Calculated properties

SG4 gives Sn2NaRbCl6 (R3) (remark: doubtful) a ⟨ε∞⟩ of 3.246, a long-wavelength index of refraction (isotropic average) of 1.802 and a signed birefringence (nε − nω) of -0.033.
GGA-PBEsol gives Ba4PBiO (I4mm) a single-crystal elastic constant C13 of 22.08 GPa, a single-crystal elastic constant C33 of 66.29 GPa, a single-crystal elastic constant C44 of 14.78 GPa, a ν_VRH of 0.296, a polycrystalline longitudinal sound velocity of 3.274 km/s and a polycrystalline transverse sound velocity of 1.761 km/s.
PET-MAD-S 1.6 (machine-learned potential) gives Rh2HgO4 (Fd-3m) an incompressibility of 167 GPa.
N12-SX predicts that LaAuAl5 (P4/mmm) has an electronic DOS in a window of about ±0.2 eV centered on the Fermi energy of 0.226 states/eV per atom.
WC gives dicalcium silicide (Fm-3m) (ε_[001] = +3%, uniaxial) a volume of 30.4 A^3/atom.
MS0 gives AlCa3N3 (P4/mmm) a heat of formation of -0.82 eV per atom.
PBE0-1/3 gives LiLaSTe (R-3m) a calculated band gap Eg of 4.11 eV.
GGA-PBEsol gives AlGa3BN5 (R3m) a heat of formation of -0.68 eV per atom.
MACE-MPA-0 (machine-learned potential) gives Nb5MoN6 (P-6m2) a single-crystal elastic constant C44 of 129.2 GPa, a ν_VRH of 0.305, a polycrystalline longitudinal sound velocity of 7.955 km/s, a polycrystalline transverse sound velocity of 4.215 km/s and an elastic Debye temperature θD of 635.1 K.
GGA-PBEsol gives RuMo2Ti (Immm) (remark: without LO-TO splitting) a highest phonon wavenumber at q = 0 (without LO–TO splitting) of 285 1/cm.
HSE gives CdMgBe2Se4 (I-4) a ρ of 4.508 g/cm³, an avg. NN distance rNN of 2.339 Å, a unit-cell edge length a of 5.683 Å, a cell length c of 10.74 Å and a mean distance between the magnesium site and the 4 closest atoms of 2.574 Å.
PET-OMAD-S (machine-learned potential) gives Rh3Hf2Y (P4/mmm) a volume of 17.8 A^3/atom.